CaFe2Si4O12 (C2) was studied in r2SCAN+U, where its √⟨u_a²⟩ of Ca at 298 K equals 0.107 angstrom, its root-mean-square displacement of calcium atoms along b at 298 K equals 0.072 angstrom, its u_rms of Ca along c at 298 K equals 0.083 angstrom, its √⟨u_a²⟩ of Fe at 298 K equals 0.068 angstrom, its root-mean-square displacement of iron atoms along b at 298 K equals 0.068 angstrom and its u_rms of Fe along c at 298 K equals 0.067 angstrom.
Mg3PN (P4/mbm) was studied in r2SCAN meta-GGA, where its ΔHf equals -0.89 eV per atom.